Crystal; Case; Functional; Post-reaction bond distance R(Zr-S) of the newly formed bond [Å]; Post-reaction bond distance R(H-O) of the newly formed bond [Å]
low-cristobalite SiO₂(101) carrying 4.9 single (Q³) SiOH groups per 100 Å²; "reaction O-Zr(NEtMe)3* + H2S → O-Zr(NEtMe)2(SH)* + HNEtMe (co-reactant's ligand exchange; following O-H* + Zr(NEtMe)4 → O-Zr(NEtMe)3* + HNEtMe; the grafted Zr is bonded to one O and one OH of the surface), cell area 1.63 nm²"; r²SCAN+rVV10; 2.54; 0.97